First-principles data

* NiFeVO4 (Imma): r2SCAN volume 10.2 Å³/atom
* ThHo$_2$AsSe$_2$ (Immm): r2SCAN (remark: 4f moments left out) magnetic moment 0.00 μB/atom
* YbAsO4 (Cmcm): HSE06 formation energy -2.26 eV/atom
* Pd$_3$EuSi$_2$ (P6/mmm): PBE, from the elastic constants longitudinal sound speed of a polycrystal 4.68 km/s, shear sound speed of a polycrystal 2.36 km/s, Debye temperature from the elastic constants 301 K
* LiB3C (Pnma): r2SCAN magnetic moment 0.00 μB/atom
* Ca4ZnInS4 (I4/mmm): r²SCAN+rVV10 formation energy -1.77 eV/atom
* K2Co2O5 (R-3m): r²SCAN+U theoretical least direct gap 1.73 eV
* CaMoF6 (Fm-3m): harmonic phonons (r²SCAN+U, with PBEsol+U's Born charges) lowest optical phonon at Γ (negative if imaginary) by r2SCAN+U -21 cm⁻¹, highest phonon at Γ without the LO shift by r2SCAN+U 652 cm⁻¹, lowest phonon among the waves that double the cell (negative if imaginary) by r2SCAN+U -19 cm⁻¹, most imaginary phonon (negative, or 0 if there is none) by r2SCAN+U -21 cm⁻¹, top of the phonon spectrum by r2SCAN+U 660 cm⁻¹
* Pm3Ac2As2S2 (P-3m1): r²SCAN+rVV10 (remark: 4f moments left out; the magnetic order is undecided) largest atomic moment 0.19 μB, magnetisation 0.08 T, size of the spin polarisation at Fermi level 24 %, lead of parallel spins over the best other order -1 meV per magnetic atom
* KCuF4 (Immm): r2SCAN formation energy -2.19 eV/atom
* FeMnAs (Pnma): r2SCAN magnetic moment 0.64 μB/atom
* OsCrCeO$_6$ (P$\bar{3}$1c): r²SCAN+U largest atomic moment 2.36 μB, magnetisation 0.00 T, lead of parallel spins over the best other order -37 meV per magnetic atom